Rb$_2$CaSn$_2$Se$_4$ (C2/m); r²SCAN; average electron effective mass 0.33 m0
Rb$_4$BeAsP (R3m); mTASK; average electron effective mass 0.43 m0
SnW$_3$S$_7$Te (P3m1); HSE06+D3(BJ); average electron effective mass 0.36 m0
AuP$_3$O$_8$ (C2/m); TPSS; average electron effective mass 0.60 m0
Si$_2$GeC$_3$ (Cm), +1.6% equibiaxial strain in (100); r²SCAN (remark: doubtful); average electron effective mass 0.39 m0
Cs$_2$TiClBr$_5$ (I4mm); HSE06 (remark: doubtful); average electron effective mass 2.31 m0
ordered Sr$_{0.5}$Ca$_{0.5}$SO$_4$ (R-3); HSE06; average electron effective mass 0.48 m0
MgCd$_2$Zn$_3$Te$_6$ (Cm), -0.75% equibiaxial strain in (010); PBEsol; average electron effective mass 0.09 m0
RbNiO$_6$I (P312); r²SCAN (remark: doubtful: two programs disagree under PBEsol); average electron effective mass 3.22 m0
PbBi$_2$Te$_2$Se$_2$ (P2/m); r2SCAN+rVV10; average electron effective mass 0.25 m0
BiS$_2$ (C2/m), uniaxial [001] strain of +0.8%; r2SCAN+D3(BJ); average electron effective mass 0.44 m0
ordered In$_{0.4}$Ga$_{0.6}$P (Cm); r²SCAN; average electron effective mass 0.11 m0
KB$_2$AsO$_6$ (R-3); r²SCAN; average electron effective mass 1.02 m0
Lu3Cu3SeS5 (P31m); PBEsol; average electron effective mass 0.64 m0
LiSbF$_6$ (Fm-3m); r²SCAN; average electron effective mass 1.03 m0
ScO$_2$ (C2/m); r2SCAN+D3(BJ); average electron effective mass 1.55 m0